Calculated properties

1. WMgF6 [R-3, No. 148]: r2SCAN+U E_form -3.14 eV/atom
2. B-diniobium pentoxide, no spin: r2SCAN meta-GGA E_form -2.89 eV/atom [observed: Nb2O5 (high-temperature form, P2/m): formation enthalpy = -454 kcal/mol (298 K)]
3. Mg2BaO3 [Immm, No. 71]: an optimally tuned hybrid (PBE-based, with a spin-orbit correction) excess of the minimum direct energy gap over Eg as predicted by the optimally tuned hybrid 0.22 eV
4. NbGeAs [P4/nmm, No. 129]: DFT (PBEsol) shear modulus 93 GPa, Young's modulus of elasticity 232 GPa
5. Na3CuCl4 [Pmn21]: r2SCAN meta-GGA magnetic moment 0.00 μB per atom
6. BiCsTe2 [R-3m, No. 166]: r2SCAN meta-GGA mass per unit volume 5.98 g/cm^3, energy relative to competing phases -13 meV atom⁻¹, crystal binding energy relative to isolated atoms 2.61 eV/atom
7. Ba3(AsO4)2 [R-3m]: G0W0@r2SCAN computed G₀W₀ quasiparticle band gap 7.33 eV
8. Ga2Pd3Ba [P6/mmm, No. 191]: r2SCAN meta-GGA magnetic moment 0.00 μB per atom